Calculated properties

monoclinic zirconium(IV) oxide, nearest-neighbor Cl_O–N_O pair, charge +3, spin 1/2, on the O site with 3 Zr at a mean 2.09 Å and the O site with 3 Zr at a mean 2.09 Å, about C1 symmetry, nucleus: Zr with 7 O at 2.07 to 2.29 Å, 3.02 Å from the atom with the most spin by r²SCAN on HSE06 geometries (remark: the isotropic part lacks core polarization; in a test radical the isotropic part was over 25% off the all-electron value) → axial hyperfine parameter b of ⁹¹Zr (defined by A∥ = a + 2b) -1.78 MHz
monoclinic hafnium(IV) oxide, nearest-neighbor W_Hf–Zr_Hf pair, charge 0, spin 1, about C1 symmetry, nucleus: Zr with 7 O at 2.04 to 2.27 Å, part of the defect, 3.91 Å from the atom with the most spin by r²SCAN on HSE06 geometries (remark: hardly checked against measurements for such a metal; the isotropic part lacks core polarization; in a test radical the isotropic part was over 25% off the all-electron value) → axial hyperfine parameter b of ⁹¹Zr (defined by A∥ = a + 2b) 0.35 MHz